Computed values

1. K3Cd2Cl7 [I4/mmm], -0.75% biaxial strain in the (100) plane: DFT (PBE) cell volume per atom 29.9 Å3/atom